Simulation summary

ZrSnSe<sub>2</sub>Te<sub>2</sub> (P2/m, no. 10), nanosheet, 1L
functional: PBE+D3(BJ)
cleaving energy: 0.37 J m-2

Cd<sub>3</sub>Se<sub>2</sub>Te (P-3m1, no. 164), point defect Bi<sub>Te</sub>, 1/4 substitution
functional: LDA
remark: doubtful: it includes the strain energy of another functional's geometry
substitutional energy: 0.89 eV

Sb<sub>4</sub>Se<sub>3</sub>Te<sub>3</sub> (C2/m, no. 12), nanosheet, 2 layers thick
functional: PBE+D3
ionisation energy: 4.63 eV

2H epsilon-GaSe, point defect Ge<sub>Ga</sub> (site 1 of 2), 1/16 substitution
functional: PBE+D3(BJ)
lattice parameter a: 3.793 Å
unit cell dimension c: 15.84 Å
average of the 4 shortest interatomic distances from the doping site: 2.541 Å
per-atom volume change ΔV/V<sub>0</sub>: 0.772 %

AlB<sub>2</sub>P<sub>3</sub> (Cmc2<sub>1</sub>, no. 36)
functional: r2SCAN
theoretical widest gap in the density of states around E<sub>F</sub>: 1.355 eV
theoretical energy gap between occupied and unoccupied states: 1.355 eV

AuAgI<sub>2</sub> (R3m, no. 160)
functional: PBEsol
lattice parameter a: 4.542 Å
unit cell dimension c: 22.09 Å
theoretical density: 7.050 g/cc
average nearest-neighbor distance ⟨d<sub>NN</sub>⟩: 2.769 Å
minimum interatomic distance: 2.751 Å

ZrPt<sub>2</sub>Se<sub>3</sub>Te<sub>3</sub> (Cm, no. 8), point defect In<sub>Pt</sub> (6-fold site), 16.7% In doping
functional: rev-vdW-DF2
lattice parameter a: 13.73 Å
b: 3.871 Å
unit cell dimension c: 8.666 Å
average of the 6 shortest interatomic distances from the doping site: 2.867 Å
per-atom volume change ΔV/V<sub>0</sub>: 1.724 %

In<sub>2</sub>AlPAs<sub>2</sub> (010) surface (Cm, no. 8), film thickness 4.2 Å
functional: RPBE+D3
ionisation energy: 5.30 eV